Q: What does HSE12+SOC give for TiWCr2N2 (P4mm)?
A: The density of electronic states g(E) within roughly 0.2 eV on either side of the Fermi level is 0.301 states/eV per atom.

Q: What does PBEsol give for the (001) surface of ZrB12 (Fm-3m) (11.0 Å film)?
A: The density of electronic states g(E) within roughly 0.2 eV on either side of the Fermi level is 0.168 states/eV per atom.

Task: estimate the r2SCAN result for the (0 1 0) surface of La2GaAl5 (Amm2, orthorhombic) (d_slab = 9.9 Å) (remark: doubtful).
Answer: density of electronic states g(E) within roughly 0.2 eV on either side of the Fermi level 0.561 states/eV per atom

Task: estimate the HSE06 result for the (010) surface of Cu3AsTe4 (Pmn21) (14.3 Å film).
Answer: density of electronic states g(E) within roughly 0.2 eV on either side of the Fermi level 0.392 states/eV per atom

Q: What does optB88-vdW give for a slab cut parallel to the (10-10) plane of Ca2RhZn3 (thickness t ≈ 9 Å (ordered-cell indices))?
A: The density of electronic states g(E) within roughly 0.2 eV on either side of the Fermi level is 0.579 states/eV per atom.

Task: estimate the HSE03+SOC result for the (1 0 0) surface of MgPt2Al (I4/mmm, tetragonal) (d_slab = 10.2 Å).
Answer: density of electronic states g(E) within roughly 0.2 eV on either side of the Fermi level 0.348 states/eV per atom

Q: What does LDA give for ZrCo2P2 (P-3m1, trigonal)?
A: The density of electronic states g(E) within roughly 0.2 eV on either side of the Fermi level is 0.845 states/eV per atom.

Task: estimate the r²SCAN+rVV10 result for the (1 1 0) surface of Mn2AlSi (P4/mmm, tetragonal) (d_slab = 4.1 Å).
Answer: density of electronic states g(E) within roughly 0.2 eV on either side of the Fermi level 0.684 states/eV per atom, spin polarization near E_F -41.98 % and largest single-site spin moment (m_max) 3.371 μ_B

Task: estimate the PBEsol result for Ca3Zn2As4 (C2/m).
Answer: density of electronic states g(E) within roughly 0.2 eV on either side of the Fermi level 0.147 states/eV per atom

Task: estimate the PBEsol result for the (11-20) surface of V4InGaC2 (P-6m2, hexagonal) (d_slab = 5.9 Å).
Answer: density of electronic states g(E) within roughly 0.2 eV on either side of the Fermi level 0.675 states/eV per atom

Q: What does r2SCAN give for MgRuGa (Amm2)?
A: The density of electronic states g(E) within roughly 0.2 eV on either side of the Fermi level is 0.339 states/eV per atom.

Task: estimate the v2-sregTM result for TiWN (I41md, tetragonal).
Answer: density of electronic states g(E) within roughly 0.2 eV on either side of the Fermi level 0.521 states/eV per atom